Calculated properties

crystal	symmetry	system	theory	ionization potential [eV]
Sr2ZnBiN (strontium zinc bismuth nitride)	No. 11	(100) surface, N-terminated, with 2 Sr beneath, from the bulk band edges	HSE06	2.15
Ca2PN3(010) surface	No. 64	Ca-terminated, with N beneath, from the bulk band edges	HSE06	2.82
NiAl2O4 (nickel aluminum oxide)	No. 91	(100) surface, terminated by a half layer of Ni2O4, with NiAl3O4 beneath, from the bulk band edges	r²SCAN+U	6.34
ordered Ge0.75Si0.25(001) surface	No. 115	Ge-terminated, with Ge and Si beneath, from the bulk band edges	HSE06	4.80